Compound	System	Method	Remark	Log10 of the reaction probability per collision from the gas (300 °C, if the layer doesn't block it)
reaction Ru(Me-amd)2(CO)2* → Ru(CH3NC(CH3)NCH2)(Me-amd)(CO)2* + H* on Ru(0001) precovered with 10.1 H per nm²	1.59 nm² cell, Me-amd: N,N'-dimethylacetamidinate	harmonic transition-state theory on r2SCAN+rVV10//rev-vdW-DF2	the same calculation in rev-vdW-DF2 missed its lab check on clean surfaces' barriers; the search may have missed a lower arrangement of the layer; any barrier to entering the layer is left out; may be too fast, as any rise to the separated fragments isn't counted	0.0
splitting of surface-bound Si₂H₆ into 2 surface-bound SiH₃ fragments on molybdenum(110) with a pre-existing fluorine coverage of 10.7 atoms per nm²	lateral cell area: 1.12 nm²	harmonic transition-state theory on RPBE//rev-vdW-DF2	the layer has a lower arrangement that the search missed; any barrier to entering the layer is left out; only an estimate, as no saddle converged; further bonds break past the saddle	-14.5
dissociation of adsorbed HCOOH into adsorbed COOH and H on F-precovered Ir(111) (11.6 F atoms per nm²)	lateral cell area: 1.03 nm²	harmonic transition-state theory on RPBE//rev-vdW-DF2	any barrier to entering the layer is left out	-6.3
reaction Rh(cod)(Cp)* → Rh(cod)* + (Cp)* on Rh(111) precovered with 10.2 H per nm²	1.57 nm² cell, cod: 1,5-cyclooctadiene	harmonic transition-state theory on r2SCAN+rVV10//rev-vdW-DF2	the same calculation in rev-vdW-DF2 missed its lab check on clean surfaces' barriers; any barrier to entering the layer is left out; the saddle is mainly another motion than the bond's breaking; the slab's lower magnetic state isn't used; may be too fast, as any rise to the separated fragments isn't counted	0.0
TiSi₂(111) surface reaction TiI₄* → TiI₃* + I* (C54 structure, Si-terminated slab, 10.3 at./nm² of preadsorbed Cl)	lateral cell area: 1.36 nm²	harmonic transition-state theory on optB88-vdW//rev-vdW-DF2	the same calculation in rev-vdW-DF2 missed its lab check on clean surfaces' barriers; the layer has a lower arrangement that the search missed; the surface itself rearranges; counts from the reactant's rearranged layer; the top may be too high, as its layer is in a higher form than the reactant's; may include a further rebuilding of the surface; may be too fast, as any rise to the separated fragments isn't counted	-10.8
the reaction Cu(acac)2* → Cu(CH3C(O)CHC(CH2)O)(acac)* + H* on Al-terminated θ-CuAl2(001) precovered with 2.7 CH3CH(CH2)CH3 per nm²	1.83 nm² cell, acac: acetylacetonate	harmonic transition-state theory on r2SCAN+rVV10//rev-vdW-DF2	the same calculation in rev-vdW-DF2 missed its lab check on clean surfaces' barriers; the surface itself rearranges; the search may have missed a lower arrangement of the layer; may be too fast, as any rise to the separated fragments isn't counted	0.0
dissociation of SiF₄* into SiF₃* and F* on the Si-terminated (112) surface of tetragonal MoSi₂ precovered with 14.5 F atoms/nm²	lateral cell area: 1.24 nm²	harmonic transition-state theory on optB88-vdW//rev-vdW-DF2	the same calculation in rev-vdW-DF2 missed its lab check on clean surfaces' barriers; the layer has a lower arrangement that the search missed; the surface itself rearranges; counts from the reactant's rearranged layer; the top may be too high, as its layer is in a higher form than the reactant's; may include a further rebuilding of the surface; only an estimate, as no saddle converged	-29.8